Calculated properties

rhombohedral CaNi<sub>4</sub>S<sub>6</sub>O<sub>2</sub> (#166); hybrid DFT (HSE06) (remark: doubtful: the cell and its end members may not have kept one structure); energy of mixing from CaNi4O8 and CaNi4S8 in the R-3m structure: 113.2 meV/atom
monoclinic CaNi<sub>4</sub>S<sub>4</sub>O<sub>4</sub> (#12); hybrid DFT (HSE06) (remark: doubtful: the cell and its end members may not have kept one structure); energy of mixing from CaNi4O8 and CaNi4S8 in the R-3m structure: 27.28 meV/atom